Simulation summary

According to LAK on r2SCAN geometries, an O atom (bonded to 2 Ga and 1 Zn; to 2 Ga without the defect; 3.16 Å from the defect) at interstitial H (charge -1; as H on metal; nearest metals Ga at 1.5 Å, Zn at 2.3 Å, Ga at 3.1 Å, Ga at 3.2 Å and Ga at 3.2 Å) in amorphous In-Ga-Zn-O (In:Ga:Zn = 1:2:1) (remark: such values missed their lab check; a learned potential made the glass; usually not the lowest form at this charge) has a ¹⁷O QCC (C_Q) of -4.69 MHz.

According to LAK on r2SCAN geometries, an O atom (bonded to 3 In and 1 Zn; to 2 In and 1 Zn without the defect; 3.18 Å from the defect) at interstitial H (charge -1; as a hydroxyl; nearest metals Zn at 2.5 Å, In at 2.7 Å, In at 2.9 Å, In at 2.9 Å and In at 3.1 Å) in amorphous In-Zn-O with In:Zn = 5:1 (remark: such values missed their lab check; a learned potential made the glass; it may ionize in a larger cell; metals trap two of the electrons, and in HSE06 such forms are almost never as stable as charge +1; includes a lasting rearrangement of the glass) has a ¹⁷O QCC (C_Q) of 2.87 MHz.